{"formula": "[CoF(H2O)5]2+ in water", "case": "octahedral, singlet", "xc": "ωB97M-V/SMD//B3LYP-D4 with no outer waters", "WBO(Co–F)": 0.47, "minimum cobalt–water Wiberg bond index": 0.30, "max Wiberg BO for Co–aqua bonds": 0.36}